Computed values

| Formula | Space group | System | Theory | Remark | Largest spin moment on one atom [μB] |
|---|---|---|---|---|---|
| VSeCl | P21/m | - | HSE06+D3(BJ) | doubtful: the cell isn't fully relaxed | 1.987 |
| GdGa3O6 | R3 | +1.2% uniaxial strain along [0001] | RS-DDH | - | 6.842 |